First-principles data

orthorhombic La3Al (Pmmn, No. 59) | r²SCAN | mean La Bader volume: 29.7 Å^3 | mean Al Bader volume: 33.8 Å^3
orthorhombic ordered Mg0.5Cd0.5Se (Pmc2_1, No. 26) | r²SCAN+rVV10 | mean Mg Bader volume: 6.8 Å^3 | mean Cd Bader volume: 21.9 Å^3 | mean Se Bader volume: 40.0 Å^3
cubic CoInSb (F-43m, No. 216) | r²SCAN | mean Co Bader volume: 14.5 Å^3 | mean In Bader volume: 19.0 Å^3 | mean Sb Bader volume: 25.2 Å^3
hexagonal ScAu2Zn3 (P6/mmm, No. 191) | r²SCAN | mean Sc Bader volume: 12.7 Å^3 | mean Au Bader volume: 21.9 Å^3 | mean Zn Bader volume: 15.0 Å^3
tetragonal Sc2Mg2Ru (I4/mmm, No. 139) | r²SCAN | mean Sc Bader volume: 12.9 Å^3 | mean Mg Bader volume: 23.4 Å^3 | mean Ru Bader volume: 30.6 Å^3
trigonal SrCa2Se3 (P-3m1, No. 164) | r²SCAN+rVV10 | mean Sr Bader volume: 19.0 Å^3 | mean Ca Bader volume: 14.0 Å^3 | mean Se Bader volume: 38.9 Å^3
Mn3FeRh2As3 (Amm2) | r²SCAN | mean Mn Bader volume: 11.4 Å^3 | mean Fe Bader volume: 12.0 Å^3 | mean Rh Bader volume: 16.9 Å^3 | mean As Bader volume: 17.8 Å^3
orthorhombic ZrV2B4 (Immm, No. 71) | r²SCAN | mean Zr Bader volume: 10.8 Å^3 | mean V Bader volume: 9.6 Å^3 | mean B Bader volume: 9.4 Å^3
NZP-type NaZr2(AsO4)3 | r²SCAN | mean Na Bader volume: 9.8 Å^3 | mean Zr Bader volume: 10.1 Å^3 | mean As Bader volume: 7.8 Å^3 | mean O Bader volume: 17.9 Å^3
tetragonal SrBe2AsP (I4mm, No. 107) | r²SCAN | mean Sr Bader volume: 18.8 Å^3 | mean Be Bader volume: 2.4 Å^3 | mean As Bader volume: 33.1 Å^3 | mean P Bader volume: 31.6 Å^3
tetragonal Sr2AgZn4Ga3 (P-4m2, No. 115) | r²SCAN | mean Sr Bader volume: 19.3 Å^3 | mean Ag Bader volume: 22.9 Å^3 | mean Zn Bader volume: 19.1 Å^3 | mean Ga Bader volume: 22.5 Å^3
hexagonal K6WAs4 (P6_3mc, No. 186) | r²SCAN+rVV10 | mean K Bader volume: 23.6 Å^3 | mean W Bader volume: 19.7 Å^3 | mean As Bader volume: 47.1 Å^3